## amorphous InGaZnO4, In atom (bonded to 6 O; 3.70 Å from the defect) at an O vacancy (charge +2; the missing O was bonded to 3 In and 1 Zn; nearest metals In at 2.1 Å, Zn at 2.2 Å, In at 2.4 Å, In at 2.9 Å and Ga at 3.0 Å)
HSE06 on r2SCAN geometries results
remark: such values missed their lab check, which had only other elements; a learned potential made the glass
quadrupole coupling C_Q of ¹¹⁵In: 188 MHz